Calculated properties

We ran DFT (r2SCAN) on Ba2Zn5Si3 in P4mm and found that its colour CIELAB (L*) is 77, its colour CIELAB (a*) is 0.00, its colour CIELAB (b*) is -3 and its colour CIELAB (C*) is 3.
We ran r2SCAN+rVV10 on C₁₈H₁₃BrO₂S in P2₁, No. 4 and found that its nearest neighbours (C–H) is 1.08 Å, its nearest neighbours (C–O) is 1.24 Å, its nearest neighbours (C–C) is 1.35 Å, its nearest neighbours (C–S) is 1.70 Å and its nearest neighbours (C–Br) is 1.89 Å.
When C₁₃H₁₀N₄ in Cc, No. 9 is calculated with r2SCAN+rVV10, the volume is 9.9 Å³/atom.
We ran r2SCAN shifted to the HSE06 gap on KAg2RhF6 in R-3 and found that its refractive index at 589 nm (across c) is 1.68 and its refractive index at 589 nm (along c) is 1.66.